Zn incorporated on the Ga sublattice (Zn_{Ga}) in GaNiHf [P-62m] (1/9 substitution) was studied in optB88-vdW (remark: doubtful: it includes the strain energy of another functional's geometry), where its substitution energy E_sub equals 0.49 eV.